First-principles data

Task: estimate the r²SCAN with spin-orbit coupling result for HfTi2S6 in C2/m.
Answer: spin splitting at the valence edge in r2SCAN 0.000 meV, Rashba coefficient of the valence edge in r2SCAN 0.00 eV Å, spin splitting at the conduction edge in r2SCAN 0.000 meV, Rashba coefficient of the conduction edge in r2SCAN 0.00 eV Å and valley splitting of the valence edge in r2SCAN 0.000 meV

Task: estimate the r²SCAN with spin-orbit coupling result for K2TlInTe4 in I-42m.
Answer: spin splitting at the valence edge in r2SCAN 9 meV, spin splitting at the conduction edge in r2SCAN 0.000 meV, Rashba coefficient of the conduction edge in r2SCAN 0.08 eV Å, share of the conduction edge's spins on one axis in r2SCAN 50 % and overall share of the conduction edge's spins on one axis in r2SCAN 50 %

Task: estimate the r²SCAN with spin-orbit coupling result for β-PbO in Pbcm.
Answer: spin splitting at the valence edge in r2SCAN 0.000 meV, Rashba coefficient of the valence edge in r2SCAN 0.00 eV Å, spin splitting at the conduction edge in r2SCAN 0.000 meV, Rashba coefficient of the conduction edge in r2SCAN 0.00 eV Å and valley splitting of the valence edge in r2SCAN 0.000 meV

Task: estimate the r²SCAN with spin-orbit coupling result for Sn2GeSe3 in P3m1.
Answer: spin splitting at the valence edge in r2SCAN 115 meV, Rashba coefficient of the valence edge in r2SCAN 1.42 eV Å, share of the valence edge's spins on one axis in r2SCAN 77 %, spin splitting at the conduction edge in r2SCAN 124 meV and valley splitting of the valence edge in r2SCAN 0.000 meV

Q: What does r²SCAN with spin-orbit coupling give for Be3ZnPo4 in R3m?
A: The spin splitting at the valence edge in r2SCAN is 0.000 meV, the Rashba coefficient of the valence edge in r2SCAN is 0.00 eV Å, the spin splitting at the conduction edge in r2SCAN is 2 meV, the Rashba coefficient of the conduction edge in r2SCAN is 0.42 eV Å and the share of the conduction edge's spins on one axis in r2SCAN is 50 %.

Q: What does r²SCAN with spin-orbit coupling give for TlBiSiTe4 in I222?
A: The spin splitting at the valence edge in r2SCAN is 44 meV, the spin splitting at the conduction edge in r2SCAN is 283 meV and the valley splitting of the valence edge in r2SCAN is 0.000 meV.

Task: estimate the r²SCAN with spin-orbit coupling result for Na6HSe2F in Fm-3m.
Answer: spin splitting at the valence edge in r2SCAN 0.000 meV, Rashba coefficient of the valence edge in r2SCAN 0.00 eV Å, spin splitting at the conduction edge in r2SCAN 0.000 meV, Rashba coefficient of the conduction edge in r2SCAN 0.00 eV Å and valley splitting of the valence edge in r2SCAN 0.000 meV

Task: estimate the r²SCAN with spin-orbit coupling result for HgZnSe2 in P-4m2.
Answer: spin splitting at the valence edge in r2SCAN 0.000 meV, Rashba coefficient of the valence edge in r2SCAN 0.02 eV Å, spin splitting at the conduction edge in r2SCAN 0.000 meV, Rashba coefficient of the conduction edge in r2SCAN 0.14 eV Å and share of the conduction edge's spins on one axis in r2SCAN 50 %

Task: estimate the r²SCAN with spin-orbit coupling result for lead niobate in C2/c.
Answer: spin splitting at the valence edge in r2SCAN 0.000 meV, Rashba coefficient of the valence edge in r2SCAN 0.00 eV Å, spin splitting at the conduction edge in r2SCAN 0.000 meV, Rashba coefficient of the conduction edge in r2SCAN 0.00 eV Å and valley splitting of the valence edge in r2SCAN 0.000 meV

Q: What does r²SCAN with spin-orbit coupling give for CsRb3NaH5 in P4/nmm?
A: The spin splitting at the valence edge in r2SCAN is 0.000 meV, the Rashba coefficient of the valence edge in r2SCAN is 0.00 eV Å, the spin splitting at the conduction edge in r2SCAN is 0.000 meV, the Rashba coefficient of the conduction edge in r2SCAN is 0.00 eV Å and the valley splitting of the valence edge in r2SCAN is 0.000 meV.

Task: estimate the r²SCAN with spin-orbit coupling result for Li2HgI4 in Pm.
Answer: spin splitting at the valence edge in r2SCAN 7 meV, Rashba coefficient of the valence edge in r2SCAN 0.24 eV Å, share of the valence edge's spins on one axis in r2SCAN 83 %, overall share of the valence edge's spins on one axis in r2SCAN 79 % and spin splitting at the conduction edge in r2SCAN 13 meV

Task: estimate the r²SCAN with spin-orbit coupling result for Bi2InAlSe6 in R3m.
Answer: spin splitting at the valence edge in r2SCAN 137 meV, Rashba coefficient of the valence edge in r2SCAN 1.14 eV Å, share of the valence edge's spins on one axis in r2SCAN 50 %, overall share of the valence edge's spins on one axis in r2SCAN 50 % and spin splitting at the conduction edge in r2SCAN 181 meV